First-principles data

chalcopyrite magnesium silicon phosphide (I-42d) (-4.5% [110] uniaxial strain, lateral dimensions fixed) was studied in MS-B86bl, where its effective mass of electrons equals 0.34 m₀.

Within r²SCAN, MgCdMn4S2Se4 (P1) (remark: not the ground state) is found to have an effective mass of electrons of 0.14 m₀.

Within PBEsol, Cd2Zn4S2TeSe3 (Cm) (+2% uniaxial strain along [001], other dimensions held) is found to have an effective mass of electrons of 0.09 m₀.

Within rev-vdW-DF2, CN6O (Pnma) (+2.25% equibiaxial strain in (001), other strain components zero) (remark: doubtful: two programs disagree under rev-vdW-DF2) is found to have an effective mass of electrons of 3.49 m₀.

GaSbO4 (gallium antimonate) (C2/m) (+0.75% shear, axes [010] and [001]) was studied in PBEsol, where its effective mass of electrons equals 0.23 m₀.

Sr2CrTaO6 (P4/mcc) was studied in r²SCAN (remark: not the ground state), where its effective mass of electrons equals 0.63 m₀.

Ga2Al5Sb7 (R3m) (+1% isotropic strain within the (0001) plane) was studied in r²SCAN, where its effective mass of electrons equals 0.12 m₀.

MgAg2ZrSe4 (I-4) (+3.6% biaxial strain in the (001) plane) was studied in rMS-RPBEl, where its effective mass of electrons equals 0.73 m₀.